Si, Yᵢ, charge +2, spin 1/2, about C3v symmetry, nucleus: Si with 4 Si at 2.31 to 2.54 Å and 1 Y at 2.55 Å, 2.55 Å from the atom with the most spin / DD-PBE0 on HSE06 geometries / spin density integrated over the atom's Voronoi cell: 0.030 electrons
monoclinic HfO₂ in P2₁/c, Ti_Hf, charge +1, spin 1/2, about C1 symmetry, nucleus: Ti with 7 O at 1.88 to 2.24 Å, part of the defect, 2.07 Å from the atom with the most spin / HSE / spin density integrated over the atom's Voronoi cell: -0.034 electrons / spin-up minus spin-down s occupation in the atom's PAW sphere: -0.002 electrons / atomic p spin population ρ_p (PAW sphere): -0.003 electrons / d-orbital spin population in the atom's PAW sphere: -0.033 electrons
4H-CSi in P6₃mc, Tiᵢ, 4H polytype, charge +1, spin 3/2, about C3v symmetry, nucleus: Ti with 6 C at 2.12 to 2.34 Å and 6 Si at 2.22 to 2.47 Å, part of the defect and with the most spin / PBEsol on HSE06 geometries / spin density integrated over the atom's Voronoi cell: 1.311 electrons
beta-N₄Si₃ in P6₃/m, B_Si–O_N pair, charge -1, spin 1/2, on the N site with 3 Si at a mean 1.74 Å, about C1 symmetry, nucleus: Si with 4 N at 1.71 to 1.74 Å, 4.56 Å from the atom with the most spin / PBEsol on HSE06 geometries (remark: this charge is never the stable one) / spin density integrated over the atom's Voronoi cell: 0.014 electrons